DFT results

AlN4Sc2Y (0 1 0) surface (C2/m), 4.8 Å thick | PET-OMAD-S (machine-learned potential) | surface formation energy: 2.54 J/m²
NiCuAl (Cm), (010) surface, 6.8 Å film | r²SCAN (remark: doubtful: it includes the strain energy of another functional's geometry) | surface formation energy: 1.95 J/m²